Calculated properties

the reaction CH3CH2I* → C2H5* + I* on Ru(0001) precovered with 2.5 acac per nm², 1.59 nm² cell, acac: acetylacetonate by optB88-vdW//rev-vdW-DF2 (remark: the same calculation in rev-vdW-DF2 missed its lab check on clean surfaces' barriers; any barrier to entering the layer is left out) => transition-state energy referenced to the vapour-phase reactant -1.11 eV